DFT results

| compound | system | functional | remark | Ga 1s XPS binding energy shift (initial-state approximation) referenced to the mean of all Ga sites in the defect-free film [eV] | initial-state ΔBE(Ga 1s) vs. the same atom without the defect [eV] |
|---|---|---|---|---|---|
| amorphous InGaZnO4 of low density (5.24 g/cm³) | Ga atom (bonded to 4 O; 3.33 Å from the defect) at an O vacancy holding one H (charge +1; as H on metal; the missing O was bonded to 1 In, 1 Ga and 1 Zn; nearest metals In at 2.1 Å, Zn at 2.4 Å, Ga at 3.3 Å, In at 3.5 Å and Zn at 3.7 Å) | r2SCAN | not checked against measurements; a learned potential made the glass; includes a lasting rearrangement of the glass; without the cell's charged background, about 0.2 eV higher per unit of positive charge; with the core hole its sign may differ | 0.63 | 0.34 |
| amorphous mixed oxide of indium, gallium and zinc in the atomic proportions 1:1:4 | Ga atom (bonded to 4 O; 3.28 Å from the defect) at interstitial H (charge -1; as H on metal; nearest metals Ga at 1.5 Å, In at 2.3 Å, Zn at 2.5 Å, Zn at 2.5 Å and Zn at 3.1 Å) | r2SCAN | not checked against measurements; a learned potential made the glass; usually not the lowest form at this charge; includes a lasting rearrangement of the glass; without the cell's charged background, about 0.2 eV higher per unit of positive charge; with the core hole its sign may differ | -0.03 | 0.17 |
| Ga₂O₃ in the amorphous state | Ga atom (bonded to 4 O; 3.79 Å from the defect) at interstitial H (charge +1; as a hydroxyl; nearest metals Ga at 2.5 Å, Ga at 2.6 Å, Ga at 2.6 Å, Ga at 3.2 Å and Ga at 3.3 Å) | r2SCAN | not checked against measurements; a learned potential made the glass; without the cell's charged background, about 0.2 eV higher per unit of positive charge; with the core hole its sign may differ | 0.34 | 0.07 |
| amorphous Ga-Zn oxide (Ga:Zn = 1:1) | Ga atom (bonded to 4 O; 2.98 Å from the defect) at interstitial H (charge -1; as H on metal; nearest metals Ga at 1.6 Å, Zn at 2.4 Å, Ga at 3.0 Å, Ga at 3.2 Å and Zn at 3.3 Å) | r2SCAN | not checked against measurements; a learned potential made the glass; usually not the lowest form at this charge; without the cell's charged background, about 0.2 eV higher per unit of positive charge; with the core hole its sign may differ | -0.34 | 0.02 |
| amorphous mixed oxide of indium, gallium and zinc in the atomic proportions 2:1:1 | Ga atom (bonded to 4 O; 3.50 Å from the defect) at an O vacancy holding one H (charge -1; as H on metal; the missing O was bonded to 1 In, 1 Ga and 2 Zn; nearest metals In at 1.8 Å, Zn at 2.0 Å, Zn at 2.3 Å, Ga at 2.7 Å and Ga at 3.5 Å) | r2SCAN | not checked against measurements; a learned potential made the glass; it may ionize in a larger cell; metals trap two of the electrons, and in HSE06 such forms are almost never as stable as charge +1; without the cell's charged background, about 0.2 eV higher per unit of positive charge; with the core hole its sign may differ | -0.07 | 0.03 |
| amorphous Ga-Zn-O with Ga:Zn = 2:1 | Ga atom (with a share of the trapped electrons; neighbours O at 1.89, 1.95, 2.00 and 2.02 Å; nearest metal Ga at 2.57 Å; 1.74 Å from the defect) at an O vacancy (charge 0; the missing O was bonded to 3 Ga; nearest metals Ga at 1.6 Å, Ga at 1.7 Å, Ga at 2.4 Å, Ga at 2.8 Å and Zn at 3.1 Å) | r2SCAN | not checked against measurements; a learned potential made the glass; includes a lasting rearrangement of the glass; with the core hole its sign may differ | -0.61 | -0.19 |
| amorphous In-Ga-O with In:Ga = 3:1 | Ga atom (neighbours O at 1.86, 1.91 and 1.97 Å; H at 1.54 Å; nearest metal In at 3.15 Å; 1.54 Å from the defect) at interstitial H (charge -1; as H on metal; nearest metals Ga at 1.5 Å, Ga at 3.0 Å, In at 3.0 Å, Ga at 3.1 Å and Ga at 3.2 Å) | r2SCAN | not checked against measurements; a learned potential made the glass; usually not the lowest form at this charge; without the cell's charged background, about 0.2 eV higher per unit of positive charge; with the core hole its sign may differ | -0.11 | -0.45 |
| amorphous mixed oxide of indium, gallium and zinc in the atomic proportions 3:1:1 | Ga atom (bonded to 4 O and 1 H; to 4 O without the defect; 1.85 Å from the defect) at interstitial H (charge -1; as H on metal; nearest metals In at 1.8 Å, Ga at 1.9 Å, In at 2.8 Å, In at 3.0 Å and In at 3.2 Å) | r2SCAN | not checked against measurements; a learned potential made the glass; usually not the lowest form at this charge; without the cell's charged background, about 0.2 eV higher per unit of positive charge; with the core hole its sign may differ | -0.12 | 0.01 |
| amorphous mixed oxide of indium, gallium and zinc in the atomic proportions 1:2:1 | Ga atom (bonded to 5 O; 2.79 Å from the defect) at an O vacancy holding one H (charge -1; as H on metal; the missing O was bonded to 1 Ga and 3 Zn; nearest metals Zn at 1.7 Å, Zn at 1.8 Å, Zn at 2.3 Å, Ga at 2.8 Å and In at 3.5 Å) | r2SCAN | not checked against measurements; a learned potential made the glass; metals trap two of the electrons, and in HSE06 such forms are almost never as stable as charge +1; without the cell's charged background, about 0.2 eV higher per unit of positive charge; with the core hole its sign may differ | -0.01 | 0.55 |
| amorphous mixed oxide of indium, gallium and zinc in the atomic proportions 5:1:6 | Ga atom (bonded to 5 O; to 4 O without the defect; 2.53 Å from the defect) at interstitial H (charge -1; as a hydroxyl; nearest metals Zn at 2.4 Å, Ga at 2.5 Å, Zn at 2.6 Å, In at 2.8 Å and In at 3.0 Å) | r2SCAN | not checked against measurements; a learned potential made the glass; it may ionize in a larger cell; metals trap two of the electrons, and in HSE06 such forms are almost never as stable as charge +1; without the cell's charged background, about 0.2 eV higher per unit of positive charge; with the core hole its sign may differ | -0.05 | -0.25 |
| amorphous In-Ga-O with In:Ga = 1:1 | Ga atom (bonded to 4 O; 1.83 Å from the defect) at an O vacancy (charge +2; the missing O was bonded to 1 In and 2 Ga; nearest metals Ga at 1.7 Å, Ga at 1.8 Å, In at 2.1 Å, Ga at 3.0 Å and Ga at 3.2 Å) | r2SCAN | not checked against measurements; a learned potential made the glass; without the cell's charged background, about 0.2 eV higher per unit of positive charge; with the core hole its sign may differ | -0.09 | -0.08 |
| amorphous mixed oxide of indium, gallium and zinc in the atomic proportions 2:2:1 | Ga atom (bonded to 6 O; to 5 O without the defect; 2.44 Å from the defect) at interstitial H (charge +1; as a hydroxyl; nearest metals Ga at 2.3 Å, Ga at 2.4 Å, Ga at 2.6 Å, Zn at 2.7 Å and In at 2.7 Å) | r2SCAN | not checked against measurements; a learned potential made the glass; without the cell's charged background, about 0.2 eV higher per unit of positive charge; with the core hole its sign may differ | -0.10 | -0.12 |
| amorphous In-Ga-O with In:Ga = 1:5 | Ga atom (bonded to 4 O; 3.09 Å from the defect) at an O vacancy (charge 0; the missing O was bonded to 2 In and 2 Ga; nearest metals In at 2.0 Å, In at 2.0 Å, Ga at 2.1 Å, Ga at 2.5 Å and Ga at 3.1 Å) | r2SCAN | not checked against measurements; a learned potential made the glass; with the core hole its sign may differ | -0.35 | 0.06 |
| amorphous mixed oxide of indium, gallium and zinc in the atomic proportions 1:3:2 | Ga atom (with a share of the trapped electrons; neighbours O at 1.83, 1.88 and 1.95 Å; nearest metal Ga at 2.87 Å; 1.61 Å from the defect) at an O vacancy (charge 0; the missing O was bonded to 2 Ga and 1 Zn; nearest metals Ga at 1.6 Å, Ga at 1.7 Å, Zn at 1.8 Å, Ga at 3.7 Å and Zn at 3.9 Å) | r2SCAN | not checked against measurements; a learned potential made the glass; with the core hole its sign may differ | 0.13 | 0.43 |
| amorphous mixed oxide of indium, gallium and zinc in the atomic proportions 1:4:1 | Ga atom (bonded to 4 O; 2.83 Å from the defect) at an O vacancy (charge 0; the missing O was bonded to 3 Ga; nearest metals Ga at 1.4 Å, Ga at 1.6 Å, Ga at 2.1 Å, Ga at 2.8 Å and Ga at 3.4 Å) | r2SCAN | not checked against measurements; a learned potential made the glass; with the core hole its sign may differ | -0.30 | 0.05 |
| amorphous Ga-Zn-O with Ga:Zn = 5:1 | Ga atom (bonded to 5 O; 3.40 Å from the defect) at interstitial H (charge -1; as H on metal; nearest metals Ga at 1.7 Å, Ga at 2.0 Å, Ga at 2.2 Å, Ga at 2.7 Å and Ga at 2.9 Å) | r2SCAN | not checked against measurements; a learned potential made the glass; usually not the lowest form at this charge; without the cell's charged background, about 0.2 eV higher per unit of positive charge; with the core hole its sign may differ | -0.42 | -0.01 |
| amorphous mixed oxide of indium, gallium and zinc in the atomic proportions 3:1:2 | Ga atom (bonded to 6 O; to 5 O without the defect; 3.93 Å from the defect) at interstitial H (charge -1; as H on metal; nearest metals Zn at 1.7 Å, Zn at 1.7 Å, In at 3.0 Å, In at 3.2 Å and Ga at 3.3 Å) | r2SCAN | not checked against measurements; a learned potential made the glass; the structure isn't a minimum in HSE06; usually not the lowest form at this charge; includes a lasting rearrangement of the glass; without the cell's charged background, about 0.2 eV higher per unit of positive charge; with the core hole its sign may differ | -0.06 | 0.09 |
| amorphous Ga-Zn-O with Ga:Zn = 1:2 | Ga atom (bonded to 5 O; 3.85 Å from the defect) at an O vacancy holding two H (charge +2; as one H on metal and a hydroxyl; the missing O was bonded to 1 Ga and 3 Zn; nearest metals Ga at 1.9 Å, Zn at 1.9 Å, Zn at 2.1 Å, Zn at 2.8 Å and Zn at 3.3 Å) | r2SCAN | not checked against measurements; a learned potential made the glass; without the cell's charged background, about 0.2 eV higher per unit of positive charge; with the core hole its sign may differ | -0.08 | -0.18 |
| amorphous mixed oxide of indium, gallium and zinc in the atomic proportions 1:1:2 | Ga atom (neighbours O at 1.83, 1.84 and 1.92 Å; H at 1.60 Å; nearest metal Ga at 2.97 Å; 1.6 Å from the defect) at an O vacancy holding one H (charge +1; as H on metal; the missing O was bonded to 1 In, 1 Ga and 1 Zn; nearest metals Ga at 1.6 Å, In at 2.1 Å, Zn at 2.4 Å, Zn at 3.2 Å and Zn at 3.3 Å) | r2SCAN | not checked against measurements; a learned potential made the glass; without the cell's charged background, about 0.2 eV higher per unit of positive charge; with the core hole its sign may differ | 0.47 | 0.66 |
| amorphous mixed oxide of indium, gallium and zinc in the atomic proportions 1:3:6 | Ga atom (bonded to 4 O; 2.34 Å from the defect) at interstitial H (charge -1; as H on metal; nearest metals Zn at 1.6 Å, Zn at 1.7 Å, Ga at 2.3 Å, Zn at 2.9 Å and Zn at 3.0 Å) | r2SCAN | not checked against measurements; a learned potential made the glass; usually not the lowest form at this charge; without the cell's charged background, about 0.2 eV higher per unit of positive charge; with the core hole its sign may differ | -0.10 | 0.27 |
| amorphous mixed oxide of indium, gallium and zinc in the atomic proportions 2:3:1 | Ga atom (bonded to 5 O; 4.00 Å from the defect) at an O vacancy (charge +2; the missing O was bonded to 1 In and 2 Ga; nearest metals Ga at 2.2 Å, In at 2.3 Å, Ga at 2.4 Å, Ga at 3.4 Å and Zn at 3.5 Å) | r2SCAN | not checked against measurements; a learned potential made the glass; without the cell's charged background, about 0.2 eV higher per unit of positive charge; with the core hole its sign may differ | 0.05 | 0.37 |
| amorphous In-Ga-Zn oxide (In:Ga:Zn = 10:1:1) | Ga atom (with a share of the trapped electrons; neighbours O at 1.85 and 1.86 Å; nearest metal In at 2.90 Å; 2.86 Å from the defect) at an O vacancy holding one H (charge -1; as H on metal; the missing O was bonded to 3 In; nearest metals In at 2.1 Å, In at 2.2 Å, In at 2.4 Å, Ga at 2.9 Å and In at 3.5 Å) | r2SCAN | not checked against measurements; a learned potential made the glass; it may ionize in a larger cell; metals trap two of the electrons, and in HSE06 such forms are almost never as stable as charge +1; includes a lasting rearrangement of the glass; without the cell's charged background, about 0.2 eV higher per unit of positive charge; with the core hole its sign may differ | 0.21 | 0.06 |
| amorphous In-Ga-O with In:Ga = 1:2 | Ga atom (neighbours O at 1.84, 1.85, 1.86 and 1.88 Å; nearest metal Ga at 2.87 Å; 2.15 Å from the defect) at an O vacancy (charge +2; the missing O was bonded to 4 Ga; nearest metals Ga at 2.1 Å, Ga at 2.1 Å, Ga at 2.1 Å, Ga at 2.2 Å and Ga at 3.3 Å) | r2SCAN | not checked against measurements; a learned potential made the glass; without the cell's charged background, about 0.2 eV higher per unit of positive charge; with the core hole its sign may differ | 0.64 | 0.58 |
| amorphous mixed oxide of indium, gallium and zinc in the atomic proportions 4:1:1 | Ga atom (bonded to 4 O; 2.46 Å from the defect) at interstitial H (charge +1; as a hydroxyl; nearest metals Ga at 2.5 Å, In at 2.5 Å, In at 2.5 Å, Zn at 2.7 Å and In at 3.3 Å) | r2SCAN | not checked against measurements; a learned potential made the glass; without the cell's charged background, about 0.2 eV higher per unit of positive charge; with the core hole its sign may differ | -0.14 | 0.17 |